HfO2: polar orthorhombic HfO2 with 2 Si added, and 2 Hf and 1 O removed, in charge state +2, structure d89fbc | Our DFT code (PBEsol) | energy from the start 0.23 eV
CsZr2Te3 in P-6m2 | DFT (PBEsol) | formation energy -0.93 eV per atom
Ca3Zr2Ta2N8 in C2 | HSE06 hybrid DFT | computed least direct gap 2.24 eV
WSe2, doped with 10^20.6 cm⁻³ Nb, grown at 1100 °C with anion share 0.6 | Our DFT code (r²SCAN) | log10 of the holes per cm³ 20.60 | acceptor level 0.0823 eV | log10 of the solubility per cm³ 21.08 | supersaturation -0.328 eV
Li2BeS2 in P-4m2 | r²SCAN+rVV10 | volume 14.5 Å³ per atom
Na3Al3(PO4)4 in P21/c | r2SCAN meta-GGA | net magnetic moment 0.00 μB per atom
Sn2P2Se6 in P21/c | HSE06 hybrid DFT | computed band gap 1.71 eV [measured: band gap 1.73 eV (single crystal)]
TiN/HfO2 (1.9 nm)/SiO2 (0.7 nm) stack with 2 Zr in the cap plane, 3 N in the O plane and 4 Mo in the contact plane | DFT (PBEsol) | work of separation 7.42 J/m²
VO(AsO4) in P4/n | r²SCAN+rVV10 | formation energy -1.90 eV per atom
SrLa3Ga4Al2 in Amm2 | r2SCAN meta-GGA | volume 26.6 Å³ per atom
HoInCl6 in F222 | r²SCAN+rVV10 | formation energy -2.05 eV per atom
PbSn2S6(0001) slab in P-31m | r²SCAN+rVV10 | ionization potential 6.99 eV
LiZnAlF6 in P2 | r2SCAN meta-GGA | density 3.97 g/cm³ | energy above competing phases 31 meV/atom | cohesive energy 4.59 eV/atom
MoC–HfO2–SiO2 trilayer (HfO2 thickness 1.8 nm, SiO2 thickness 0.4 nm, cap-plane Al count 2, O-plane N count 2) | PBEsol interface lineup with HSE06 oxide band edges | effective work function 4.60 eV
Ba2MgSi2(010) slab in Cmcm | r2SCAN meta-GGA | surface energy 0.27 J/m²
C15 ThRu2 | DFT (PBE) | density 12.79 g/cm³ | energy above competing phases 47 meV/atom | cohesive energy 6.89 eV/atom | states at Fermi level 1.42 per eV per atom
ZnBeS2 in R3m | HSE06 hybrid DFT | computed band gap 3.86 eV
CsNi5SnSe2 in P4/mmm | DFT (PBE) | formation energy -0.41 eV per atom
CaAlSi(20-23) slab in P63/mmc | r2SCAN meta-GGA | surface energy 0.89 J/m²
KOH (potassium hydroxide) in Cmc21 | r²SCAN+rVV10 | net magnetic moment 0.00 μB per atom
HF/TFA (120 °C, 10000 Pa) | PySCF (B3LYP, small basis) (remark: the pressure is the additive's, beside 1,000 Pa of HF) | helper's saddle energy on nitride -0.44 eV | helper's share of the nitride's rate 1 | helper's saddle energy on oxide 0.11 eV | log10 of the nitride's etch rate in nm/min 0.06 | log10 of the selectivity for nitride 6.53
Na-doped SnS (10^19.6 cm⁻³) grown at 550 °C with an anion share of 1 | Our DFT code (r²SCAN) | log10 of the holes per cm³ 20.18 | log10 of the compensating charge per cm³ 14.1 | supersaturation -0.277 eV
BaPt(SeO3)2 in C2/m | a learned potential, on slabs that it relaxed and DFT didn't | mean surface energy of the equilibrium shape, from slabs that a learned potential relaxed and DFT didn't 0.46 J/m² | share of the equilibrium shape on its main form of face, from slabs that a learned potential relaxed and DFT didn't 51 % | flatness of the equilibrium shape, from slabs that a learned potential relaxed and DFT didn't 2.45 | elongation of the equilibrium shape, from slabs that a learned potential relaxed and DFT didn't 1.15 | sphericity of the equilibrium shape, from slabs that a learned potential relaxed and DFT didn't 0.75
oxygen–germanium complex in a silicon layer of thickness 3 µm and dopant density 1.5×10¹⁴ cm⁻³ | VASP (PBE, full mesh) | last level's depth under the conduction edge 0.270 eV | log10 of the dark current -18.8 A/cm²